Within r2SCAN+SOC, tetragonal MgNiIr₄Ga₂ (P4/mmm) is found to have an orbital moment μL of Ni for spins parallel to the c axis of 0.065 Bohr magnetons, an orbital moment μL of Ir for spins parallel to the c axis of 0.038 Bohr magnetons, an orbital magnetic moment of nickel with spins along the a axis of 0.065 Bohr magnetons and an orbital magnetic moment of iridium with spins along the a axis of 0.032 Bohr magnetons.
cubic Mn₃Co₈Si₅ (Pm3̄m) was studied in r2SCAN meta-GGA, where its a* coordinate in CIELAB color space equals 4, its colour coordinate b* equals -4 and its chroma (C*ab) equals 6.
hexagonal Na₂ReO₃ (P6₃/mcm) was studied in r2SCAN shifted to the HSE06 gap, where its νd equals 10.
Within r2SCAN+SOC, monoclinic La₂TiVO₆ (P2₁/c) is found to have a V orbital magnetic moment (spin quantization axis along [1 0 2̄]) of -0.024 Bohr magnetons.
gamma-GaSe (R3m) was studied in r2SCAN+SOC, where its ni at 600 K equals 3.5e+13 per cm³.
A Ni interstitial defect in o-HfO₂ (Pca2₁) (in the growth limit that most favours this defect) was studied in r2SCAN with HSE06 band edges (remark: further charges may be stable), where its formation energy at the VBM for charge state +1 equals 0.21 eV.
tetragonal TiFeRh₄Zn₂ (P4/mmm) was studied in r2SCAN+SOC, where its orbital moment μL of Fe for spins parallel to the c axis equals 0.058 Bohr magnetons, its orbital moment μL of Rh for spins parallel to the c axis equals 0.020 Bohr magnetons, its orbital magnetic moment of iron with spins along the a axis equals 0.061 Bohr magnetons and its orbital magnetic moment of rhodium with spins along the a axis equals 0.018 Bohr magnetons.
Within r2SCAN with HSE06 band edges, Ba-site La in norsethite BaMg(CO₃)₂ (R3̄c) (remark: further charges may be stable) is found to have an E(+/−) - E_VBM of 4.74 eV, an E_CBM - E(+/−) of 1.54 eV and an E_CBM - E(−/3−) of 0.51 eV.
Electron carriers in orthorhombic ordered ZnTe₀.₈S₀.₂ (Imm2) was studied in r2SCAN+SOC, where its highest power factor normalised by the relaxation time at 900 K with a Seebeck coefficient of magnitude no less than 100 microvolts per K equals 19 ×10¹⁰ W/(m K² s).
trigonal Mg₅MnSb₄ (P3m1) was studied in r2SCAN+rVV10, where its vibrational Helmholtz energy A_vib at 200 K equals 0.0 meV atom⁻¹.
MgCu₂ Laves phase was studied in AM05, where its isotropic modulus of rigidity equals 42.8 GPa, its polycrystalline Young's modulus E equals 113 GPa, its Poisson coefficient ν in the isotropic approximation equals 0.314, its single-crystal elastic constant C11 equals 146 GPa, its single-crystal elastic constant C12 equals 78.6 GPa and its single-crystal elastic constant C13 equals 78.6 GPa. In experiments on it, the shear modulus is 36 GPa (Voigt average from measured stiffnesses), the C11 is 123 GPa and the C12 is 71.7 GPa.
Within r2SCAN meta-GGA, orthorhombic Na₂MgSiO₄ (Pna2₁) (absolute temperature 300 K) is found to have a Cv-weighted anharmonic phonon linewidth as % of frequency of 5.7.